Compound & Space group & Theory & Resistivity times mean free path along worst axis [×10⁻¹⁶ Ω m²] \\
\hline
V$_{12}$Al$_{3}$Ge & Pmmm, no. 47 & DFT-r2SCAN & 24.8 \\